DFT results

clean Ru(0001), reaction RuCp2 → C10H9Ru* + H* (by C-H scission; RuCp2 = bis(cyclopentadienyl)ruthenium) at a full inhibitor layer of pyridine (bound by pyridine → pyridine*; 2.5 per nm²), 1.57 nm² slab cell, gas phase at 10 Pa
functional: transition-state theory on rev-vdW-DF2//r2SCAN+rVV10
remark: not checked against measurements; the inhibitors move aside, over an unknown barrier; with estimated vibrations
Arrhenius activation energy for reaction from the adsorbed state (250 °C): 1.15 eV
decadic logarithm of the rate coefficient in s⁻¹ for reaction out of the adsorbed state at 250 °C: 1.0
log10(k_rev/s⁻¹) at 250 °C: 5.3
log10 of the reaction probability at 250 °C: -10.0

amorphous HfO2 with 6.7 OH/nm², reaction O-H* + WCl5 → O-WCl4* + HCl, 1.19 nm² slab cell, gas phase at 10 Pa
functional: transition-state theory on rev-vdW-DF2//r2SCAN+rVV10
remark: this method missed its lab check on sticking probabilities; a higher saddle may lie on the way; includes a rearrangement of the surface; one patch of a glass that a learned potential made; other bonds change too; the saddle may be that of another motion; with estimated vibrations
Arrhenius activation energy for reaction from the adsorbed state (250 °C): 0.75 eV
decadic logarithm of the rate coefficient in s⁻¹ for reaction out of the adsorbed state at 250 °C: 4.7